Compound  Space group  System  Theory  Remark  Hf-rich equilibrium activation enthalpy of diffusion via V_Hf, with its most stable site as the zero of energy [eV]  Equilibrium activation energy Q for diffusion via Hf vacancies in the C-rich limit, measured from its lowest-energy site [eV]
HfC  Fm-3m  Os dissolved, chemical potentials bounded by the elemental phases or spontaneous vacancy formation, competing compounds not considered  r2SCAN meta-GGA  this method missed its lab check; this route is in doubt  12.24  10.79